Calculated properties

Crystal & Space group & Functional & Result \\
\hline
Nb7 Te6 & P-1 & r2SCAN & Nb 4d PDOS per atom integrated over occupied states 4.4; mean energy of the filled niobium 4d states measured from the Fermi level -2.34 eV; Te 5s PDOS per atom integrated over occupied states 1.7; mean energy of the filled tellurium 5s states measured from the Fermi level -12.24 eV; Te 5p PDOS per atom integrated over occupied states 4.2; mean energy of the filled tellurium 5p states measured from the Fermi level -3.99 eV \\
Bi1 Mn1 O4 & P2/c & r2SCAN+U & Bi 6s PDOS per atom integrated over occupied states 1.4; occupied Bi 6s band center relative to the valence band maximum -8.66 eV; Bi 6p PDOS per atom integrated over occupied states 1.1; occupied Bi 6p band center relative to the valence band maximum -4.29 eV; Mn 3d PDOS per atom integrated over occupied states 4.8; occupied Mn 3d band center relative to the valence band maximum -4.06 eV \\
Eu2 O7 Sb1 V1 & Ima2 & r2SCAN & Sb 5s PDOS per atom integrated over occupied states 0.7; mean energy of the filled antimony 5s states measured from the Fermi level -10.16 eV; Sb 5p PDOS per atom integrated over occupied states 1.1; mean energy of the filled antimony 5p states measured from the Fermi level -6.95 eV; O 2p PDOS per atom integrated over occupied states 4.9; mean energy of the filled oxygen 2p states measured from the Fermi level -4.53 eV \\
Br6 In1 Mn1 Sc1 & P312 & r2SCAN+U+rVV10 & Mn 3d PDOS per atom integrated over occupied states 5.2; occupied Mn 3d band center relative to the valence band maximum -3.91 eV; Sc 3d PDOS per atom integrated over occupied states 1.5; In 5s PDOS per atom integrated over occupied states 1.9; occupied In 5s band center relative to the valence band maximum -2.32 eV; In 5p PDOS per atom integrated over occupied states 0.8 \\
Cl2 Li5 P1 S4 & Amm2 & r2SCAN & P 3p PDOS per atom integrated over occupied states 2.8; S 3p PDOS per atom integrated over occupied states 4.8; occupied S 3p band center relative to the valence band maximum -1.97 eV; Cl 3p PDOS per atom integrated over occupied states 5.8; occupied Cl 3p band center relative to the valence band maximum -2.67 eV \\
Al6 Ti1 V1 & P4/mmm & r2SCAN & Ti 3d PDOS per atom integrated over occupied states 3.2; mean energy of the filled titanium 3d states measured from the Fermi level -2.01 eV; V 3d PDOS per atom integrated over occupied states 4.2; mean energy of the filled vanadium 3d states measured from the Fermi level -1.64 eV; Al 3p PDOS per atom integrated over occupied states 2.2; mean energy of the filled aluminum 3p states measured from the Fermi level -4.20 eV \\
O6 Pb2 Pu1 Rb1 & R3 & r2SCAN+U & Pu 6d PDOS per atom integrated over occupied states 1.7; occupied Pu 6d band center relative to the valence band maximum -3.76 eV; Pu 5f PDOS per atom integrated over occupied states 4.7; occupied Pu 5f band center relative to the valence band maximum -2.10 eV; O 2p PDOS per atom integrated over occupied states 4.7; occupied O 2p band center relative to the valence band maximum -2.32 eV \\
WAlGe & I4mm & r2SCAN & W 5d PDOS per atom integrated over occupied states 5.2; mean energy of the filled tungsten 5d states measured from the Fermi level -2.19 eV; Al 3p PDOS per atom integrated over occupied states 2.1; mean energy of the filled aluminum 3p states measured from the Fermi level -4.08 eV; Ge 4s PDOS per atom integrated over occupied states 1.2; mean energy of the filled germanium 4s states measured from the Fermi level -8.68 eV \\